Simulation summary

Compound; Space group; System; Method; Remark; Result
triclinic InSe3; P1, no. 1; nanosheet, layer number N = 1; optB88-vdW; doubtful; CBM depth below vacuum 4.2 eV
orthorhombic ClScSe; Pmmn, no. 59; -; DFT (r2SCAN); doubtful: it includes the strain energy of another functional's geometry; heat of formation -2.2 eV/atom
rhombohedral CoNi2Ru; R-3m, no. 166; -; PET-OMat-S (machine-learned potential); without LO-TO splitting; highest-frequency Γ mode without LO–TO splitting 266 cm⁻¹
trigonal AlB3N6Sc2; P31m, no. 157; -; RPA@r²SCAN; doubtful: it includes the strain energy of another functional's geometry; energy of mixing ΔE_mix (reference states: AlBN2 and ScBN2, both in space group P3m1) 17.33 meV per atom
NaAuPbSe2; P2/c; -; BEEF-vdW; -; atomic volume 29 Å^3/atom
chalcopyrite AgAlS2; I-42d, no. 122; Ag-site Hg, 1-in-8 replacement; DFT (r2SCAN); -; substitution energy 1.4 eV
RbGaPH; P3m1; -; DFT (r2SCAN); -; "unit-cell parameter a 3.959 angstrom; cell length c 6.285 angstrom"
trigonal ScSiTe3; P-31m, no. 162; nanosheet, layer number N = 1; N12; -; ionization potential 5.0 eV